Simulation summary

tantalum metal (Ta) (Im-3m), sheared along [1-10] on (110), cell otherwise free to relax / DFT-r2SCAN / shortest Ta-Ta distance (among the unstrained crystal's neighbours, at the highest stress) 2.86 Å / longest Ta-Ta distance (among the unstrained crystal's neighbours, at the highest stress) 3.48 Å